Simulation summary

compound, space group, system, functional, result
(010)-oriented MgHg₂SSe₂ surface, #36, 10.9 Å film, HLE16, electron affinity χ 5.37 eV
AgAl₇ intermetallic, #166, "In substitutional on Al (In_Al) (site 1 of 4), 1 in 28", SevenNet-l3i5 (machine-learned potential), substitutional energy 0.42 eV
Hf₈C₃N₃S₂, #164, "neutral missing C atom (V_C) (site 2 of 2), 48-atom cell", r2SCAN, average nearest-neighbor outward relaxation at the defect site 0.082 Å; maximum host-atom displacement Δr_max 0.098 Å
Y₆Al₂O (yttrium aluminum oxide), #225, "(111) face, 16.4 Å film", r2SCAN, mean nearest-neighbor separation 2.583 Å; slab thickness between the outermost nuclei 13.97 Å; shortest nearest-neighbor distance 2.360 Å